Computed values

beta-Si3N4 in P63/m, N on Si's site, charge -2, spin 1/2, about C1 symmetry, nucleus: N with 1 N at 1.42 Å and 2 Si at 1.75 to 1.78 Å, 1.42 Å from the atom with the most spin by r2SCAN on HSE06 geometries (remark: in a test radical the isotropic part was over 25% off the all-electron value) → ¹⁴N isotropic hyperfine coupling constant 6.37 MHz, ¹⁴N dipolar HFCC A_dip (A∥ = A_iso + 2A_dip) 7.52 MHz